{"formula": "complex of one oxygen vacancy and one added hydrogen atom near the boundary between an amorphous Al₂O₃ film and bixbyite-phase In₂O₃(001)", "case": "located in bixbyite-type In₂O₃ at a distance of 2.4 Å from interface 1", "xc": "hybrid DFT (HSE06)", "remark": "one site in one model; shallow levels aren't counted; the passivant doesn't stay bonded at the defect; its depth differs with its charge", "thermodynamically stable charge state q at E_F = E_v of bixbyite In₂O₃ [e]": 3, "charge state of lowest formation energy with E_F at the CBM of In₂O₃ in the bixbyite structure [e]": 1}